DFT results

[RPBE on r2SCAN geometries] Rh on W's site in amorphous W2C, mean over sites (remark: not checked against measurements; a learned potential made the glass; sites were chosen for an easy hop of the host's atom): E_bind to an adjacent W vacancy (> 0 for attraction) = -0.11 eV, energy barrier for hopping into an adjacent W vacancy = 0.39 eV, E_a(vacancy hop) − E_a(W self-hop), from barrier difference minus vacancy binding = -0.31 eV
[r²SCAN] In atom occupying an W site in amorphous W2N, mean across local environments, one per site (remark: not checked against measurements; a learned potential made the glass; some hops differ from the host atom's; sites were chosen for an easy hop of the host's atom): E_bind to an adjacent W vacancy (> 0 for attraction) = 0.46 eV
[r²SCAN] Cu on W's site in amorphous W36Si14N50, mean over sites (remark: not checked against measurements; a learned potential made the glass; only 1 site gave a value; sites were chosen for an easy hop of the host's atom): E_bind to an adjacent W vacancy (> 0 for attraction) = 0.50 eV
[r²SCAN] Al atom occupying an W site in amorphous W2C, mean across local environments, one per site (remark: not checked against measurements; a learned potential made the glass; only 1 site gave a value; sites were chosen for an easy hop of the host's atom): E_bind to an adjacent W vacancy (> 0 for attraction) = -0.77 eV, energy barrier for hopping into an adjacent W vacancy = 0.55 eV, E_a(vacancy hop) − E_a(W self-hop), from barrier difference minus vacancy binding = 0.30 eV
[r²SCAN] Na atom occupying an W site in amorphous W4N, mean across local environments, one per site (remark: not checked against measurements; a learned potential made the glass; some hops differ from the host atom's; only 1 site gave a value; sites were chosen for an easy hop of the host's atom): E_bind to an adjacent W vacancy (> 0 for attraction) = 1.64 eV
[RPBE on r2SCAN geometries] Cu atom occupying an W site in amorphous WN, mean across local environments, one per site (remark: not checked against measurements; a learned potential made the glass; some hops differ from the host atom's; only 2 sites gave a value; sites were chosen for an easy hop of the host's atom): E_bind to an adjacent W vacancy (> 0 for attraction) = -0.13 eV
[r²SCAN] Cu atom occupying an W site in amorphous W4N, mean across local environments, one per site (remark: not checked against measurements; a learned potential made the glass; sites were chosen for an easy hop of the host's atom): E_bind to an adjacent W vacancy (> 0 for attraction) = 0.06 eV, energy barrier for hopping into an adjacent W vacancy = 0.41 eV, E_a(vacancy hop) − E_a(W self-hop), from barrier difference minus vacancy binding = -0.46 eV
[r²SCAN] Pd atom occupying an W site in amorphous W2N, mean across local environments, one per site (remark: not checked against measurements; a learned potential made the glass; sites were chosen for an easy hop of the host's atom): E_bind to an adjacent W vacancy (> 0 for attraction) = 0.01 eV
[RPBE on r2SCAN geometries] Ru on W's site in amorphous Ru46W28N26, mean over sites (remark: not checked against measurements; a learned potential made the glass; only 2 sites gave a value; sites were chosen for an easy hop of the host's atom): E_bind to an adjacent W vacancy (> 0 for attraction) = -0.06 eV
[r²SCAN] Y atom occupying an W site in amorphous WN, mean across local environments, one per site (remark: not checked against measurements; a learned potential made the glass; sites were chosen for an easy hop of the host's atom): E_bind to an adjacent W vacancy (> 0 for attraction) = 0.21 eV
[r²SCAN] Ru on W's site in amorphous W36Si14N50, mean over sites (remark: not checked against measurements; a learned potential made the glass; only 2 sites gave a value; sites were chosen for an easy hop of the host's atom): E_bind to an adjacent W vacancy (> 0 for attraction) = -0.21 eV
[PBEsol on r2SCAN geometries] Ru atom occupying an W site in amorphous W64B20N16, mean across local environments, one per site (remark: not checked against measurements; a learned potential made the glass; sites were chosen for an easy hop of the host's atom): E_bind to an adjacent W vacancy (> 0 for attraction) = -0.16 eV, energy barrier for hopping into an adjacent W vacancy = 0.62 eV, E_a(vacancy hop) − E_a(W self-hop), from barrier difference minus vacancy binding = 0.04 eV
[r²SCAN] vanadium in place of an tungsten atom in amorphous WN, mean across local environments, one per site (remark: not checked against measurements; a learned potential made the glass; sites were chosen for an easy hop of the host's atom): E_bind to an adjacent W vacancy (> 0 for attraction) = -0.17 eV, energy barrier for hopping into an adjacent W vacancy = 0.61 eV, E_a(vacancy hop) − E_a(W self-hop), from barrier difference minus vacancy binding = -0.44 eV
[PBEsol on r2SCAN geometries] Ta atom occupying an W site in amorphous WN, mean across local environments, one per site (remark: not checked against measurements; a learned potential made the glass; some hops differ from the host atom's; sites were chosen for an easy hop of the host's atom): E_bind to an adjacent W vacancy (> 0 for attraction) = -0.04 eV, E_a(vacancy hop) − E_a(W self-hop), from barrier difference minus vacancy binding = -0.16 eV
[RPBE on r2SCAN geometries] Si atom occupying an W site in amorphous W4N, mean across local environments, one per site (remark: not checked against measurements; a learned potential made the glass; sites were chosen for an easy hop of the host's atom): E_bind to an adjacent W vacancy (> 0 for attraction) = 0.09 eV, energy barrier for hopping into an adjacent W vacancy = 0.45 eV, E_a(vacancy hop) − E_a(W self-hop), from barrier difference minus vacancy binding = -0.37 eV
[PBEsol on r2SCAN geometries] Rh atom occupying an W site in amorphous Ru46W28N26, mean across local environments, one per site (remark: not checked against measurements; a learned potential made the glass; some hops differ from the host atom's; only 2 sites gave a value; sites were chosen for an easy hop of the host's atom): E_bind to an adjacent W vacancy (> 0 for attraction) = 0.01 eV, E_a(vacancy hop) − E_a(W self-hop), from barrier difference minus vacancy binding = -0.32 eV
[r²SCAN] Ta atom occupying an W site in amorphous WSi2, mean across local environments, one per site (remark: not checked against measurements; a learned potential made the glass; sites were chosen for an easy hop of the host's atom): E_bind to an adjacent W vacancy (> 0 for attraction) = -0.11 eV, energy barrier for hopping into an adjacent W vacancy = 1.84 eV, E_a(vacancy hop) − E_a(W self-hop), from barrier difference minus vacancy binding = -0.40 eV
[PBEsol on r2SCAN geometries] Mo on W's site in amorphous W64B20N16, mean over sites (remark: not checked against measurements; a learned potential made the glass; sites were chosen for an easy hop of the host's atom): E_bind to an adjacent W vacancy (> 0 for attraction) = 0.01 eV, energy barrier for hopping into an adjacent W vacancy = 0.64 eV, E_a(vacancy hop) − E_a(W self-hop), from barrier difference minus vacancy binding = -0.11 eV
[PBEsol on r2SCAN geometries] Ti atom occupying an W site in amorphous WN, mean across local environments, one per site (remark: not checked against measurements; a learned potential made the glass; some hops don't start from their lowest state; sites were chosen for an easy hop of the host's atom): E_bind to an adjacent W vacancy (> 0 for attraction) = -0.21 eV, energy barrier for hopping into an adjacent W vacancy = 0.60 eV, E_a(vacancy hop) − E_a(W self-hop), from barrier difference minus vacancy binding = -0.38 eV
[RPBE on r2SCAN geometries] Ga on W's site in amorphous W2N, mean over sites (remark: not checked against measurements; a learned potential made the glass; sites were chosen for an easy hop of the host's atom): E_bind to an adjacent W vacancy (> 0 for attraction) = 0.10 eV
[RPBE on r2SCAN geometries] Cu atom occupying an W site in amorphous W39Si23N38, mean across local environments, one per site (remark: not checked against measurements; a learned potential made the glass; some hops differ from the host atom's; sites were chosen for an easy hop of the host's atom): E_bind to an adjacent W vacancy (> 0 for attraction) = 0.23 eV, E_a(vacancy hop) − E_a(W self-hop), from barrier difference minus vacancy binding = -0.79 eV
[RPBE on r2SCAN geometries] Ir on W's site in amorphous W64B20N16, mean over sites (remark: not checked against measurements; a learned potential made the glass; sites were chosen for an easy hop of the host's atom): E_bind to an adjacent W vacancy (> 0 for attraction) = 0.14 eV, energy barrier for hopping into an adjacent W vacancy = 0.72 eV, E_a(vacancy hop) − E_a(W self-hop), from barrier difference minus vacancy binding = -0.17 eV
[r²SCAN] Zn atom occupying an W site in amorphous W2N, mean across local environments, one per site (remark: not checked against measurements; a learned potential made the glass; sites were chosen for an easy hop of the host's atom): E_bind to an adjacent W vacancy (> 0 for attraction) = 0.04 eV
[PBEsol on r2SCAN geometries] Ge on W's site in amorphous W2N, mean over sites (remark: not checked against measurements; a learned potential made the glass; sites were chosen for an easy hop of the host's atom): E_bind to an adjacent W vacancy (> 0 for attraction) = 0.27 eV
[r²SCAN] Ir atom occupying an W site in amorphous Ni55W45, mean across local environments, one per site (remark: not checked against measurements; a learned potential made the glass; only 1 site gave a value; sites were chosen for an easy hop of the host's atom): E_bind to an adjacent W vacancy (> 0 for attraction) = 0.08 eV, energy barrier for hopping into an adjacent W vacancy = 0.71 eV